r2SCAN+U gives a neutral vacancy on the O sublattice in BaNd2NiO5 (space group Immm) (remark: 4f moments left out) a change of the net moment by a vacancy of 0.00 μB. r2SCAN gives LaAuZnP2 (space group Cm) a formation energy of -0.85 eV per atom. DD-RSH-CAM with spin-orbit coupling gives CdZn4Te5 (space group I-4) a computed band gap of 2.29 eV. r2SCAN+rVV10 gives Bi2TeO6 (space group Cmce) a formation energy of -1.35 eV per atom. HSE06 predicts that RbTlO (space group C2/m) has a computed least direct gap of 2.60 eV. RPBE predicts that Pd5B (space group P21/c) (face: (2 2 -1)) (remark: on (22−1)) has a potential of zero charge in RPBE of 0.13 V and a double layer's capacitance in RPBE of 15.8 μF/cm². r2SCAN gives Hf3Co8Ga (space group R-3m) a computed band gap of 0.00 eV. r2SCAN predicts that the Cl interstitial in AlGe (space group P-1) has a binding energy of one added Cl atom of -0.14 eV, a volume that one added Cl atom takes up of 26.1 Å³ and a change of the cell's net moment with one Cl atom added of 0.00 μB. r2SCAN predicts that Sr2GdOsO6 (space group C2/m) has a density of 7.28 g/cm³, an energy above competing phases of 6 meV/atom and a cohesive energy of 5.97 eV/atom. the study of a defect in HSE06 (in r2SCAN+rVV10's lattice) gives interstitial Ni in Tl2HfO3 (space group P21/m) a defect's donor level by HSE06, below the conduction-band bottom of 0.14 eV and a defect's deepest level by HSE06, from the nearer band edge of 0.92 eV. r2SCAN predicts that CuPd16Se31 (space group P1) has a volume of 20.6 Å³ per atom. r2SCAN+rVV10 gives a Ba2TmNbO6(1 0 0) slab (space group Fm-3m) (remark: 4f levels left out) a semilocal electron affinity of 1.49 eV and a semilocal ionisation energy of 5.03 eV. revTPSS gives DyCu4Al8 (space group I4/mmm) a density of 5.43 g/cm³ and a states at Fermi level of 0.26 per eV per atom. r2SCAN gives CoNiSi2 (space group P21/m) a formation energy of -0.45 eV per atom. r2SCAN gives a neutral S vacancy in CdAlSbS (space group R3m) a change of the net moment by a vacancy of 0.00 μB. HSE06 predicts that ZnBeTe2 (space group P-4m2) has a computed band gap of 2.54 eV. r2SCAN+U predicts that Na2SrMnV2O8 (space group P21/c) has a shear modulus of 37 GPa and a Young's modulus of 95 GPa. r2SCANh gives ordered Cu2Hg0.875Cd0.125GeS4 (space group Cm) a formation energy of -0.43 eV per atom. r2SCAN gives Sr2IrAl (space group R3m) a bulk modulus of 29 GPa. r2SCAN gives La4AuTe3 (space group Cmmm) a formation energy of -1.59 eV per atom. r2SCAN predicts that Tb2Cu3Ga5 (space group P-4m2) has a volume of 17.2 Å³ per atom. r2SCAN predicts that SrGe3 (space group P63/mmc) has a bulk modulus of 36 GPa. r2SCAN gives the (001) surface of PrMnSi (space group P4/nmm) a surface energy of 0.74 J/m². r2SCAN+rVV10 predicts that a neutral vacancy on the Te sublattice in ordered Cd0.25Zn0.75Te (space group R3m) (Te-rich regime) has a formation energy of 1.74 eV. HSE06 gives Cu2MgSiTe4 (space group I-42m) a computed least direct gap of 1.65 eV and a computed band gap with spin-orbit coupling of 1.35 eV. r2SCAN gives the (30-2) surface of Y2Mo3Si4 (space group P21/c) a surface energy of 1.96 J/m². r2SCAN gives Ca2YSbO6 (space group P21/c) a volume of 13.1 Å³ per atom. r2SCAN+U gives Ba7W16O48Te (space group P1) a shear modulus of 37 GPa and a Young's modulus of 99 GPa. r2SCAN predicts that an O-phase Ti2NbAl(0 0 1) slab (remark: on (001), next to Nb and Ti) has a barrier to splitting adsorbed NH3 in r2SCAN of 0.44 eV and a transition-state energy for splitting NH3 in r2SCAN of -0.62 eV. r2SCAN predicts that a La6Ir2Pt(10-12) slab (space group P-31m) has a surface energy of 0.80 J/m². r2SCAN+rVV10 gives the (10-1) surface of Rb2MoO4 (space group C2/m) a surface energy of 0.34 J/m². Boltzmann equation in PET-MAD, on a structure that the potential relaxed and DFT didn't gives Na2AgSb (space group Cmcm) (temperature: 300) a mean lattice thermal conductivity at 300 K by the Boltzmann equation in a learned potential of 1.30 W/(m K), a lattice thermal conductivity in its best direction at 300 K by the Boltzmann equation in a learned potential of 1.76 W/(m K), a lattice thermal conductivity in its worst direction at 300 K by the Boltzmann equation in a learned potential of 0.93 W/(m K), a ratio of the best direction's lattice thermal conductivity to the worst's at 300 K by the Boltzmann equation in a learned potential of 1.90, a mean lattice thermal conductivity with one isotope of each element at 300 K by the Boltzmann equation in a learned potential of 1.30 W/(m K) and a mean width of the phonons, as a share of their frequency, at 300 K by the Boltzmann equation in a learned potential of 3.89 %.